1. In2PSb in P-4m2: r2SCAN E_f 0.10 eV/atom
2. RuMn₄Hf₅ in P4/mmm: PBEsol E_f -0.28 eV/atom
3. CoFe₄Si₂ in R-3m: MACE-MPA-0 (machine-learned potential) E_f -0.30 eV/atom
4. Cu₃MoTe₄ in P-43m: LDA (remark: doubtful: it includes the strain energy of another functional's geometry) E_f -0.05 eV/atom
5. CoAgRu in Pmm2: r2SCAN E_f 0.41 eV/atom
6. ZnMg₂S₂Te in P3m1: r2SCAN E_f -1.07 eV/atom
7. CrLaCl₂F₄ in I4/mmm, in the ferromagnetic phase: BLYP E_f -2.97 eV/atom
8. Zn₄SnTe₅ in R-3m: HSE06 (remark: doubtful: it includes the strain energy of another functional's geometry) E_f -0.28 eV/atom
9. Al₆RuRh₅ in Cmmm: vdW-DF-C09 E_f -1.04 eV/atom
10. MgZnSi2O6 in P3m1: MACE-MPA-0 (machine-learned potential) E_f -2.12 eV/atom
11. ZrNbSiGe in Pmmm: MACE-MPA-0 (machine-learned potential) E_f -0.40 eV/atom
12. TiZrV₂Si₄ in Pm: PBEsol E_f -0.63 eV/atom
13. AgSr₅ in P4/mmm: vdW-DF-cx (remark: doubtful: it includes the strain energy of another functional's geometry) E_f -0.07 eV/atom
14. CdBe₂Te₃ in I4/mmm: PBEsol E_f 0.07 eV/atom
15. TlK₂Br₃ in Immm: RPA@r2SCAN (remark: doubtful: it includes the strain energy of another functional's geometry) E_f -1.73 eV/atom
16. W₂CdSrO₈ in I-4: LDA (remark: doubtful: it includes the strain energy of another functional's geometry) E_f -2.49 eV/atom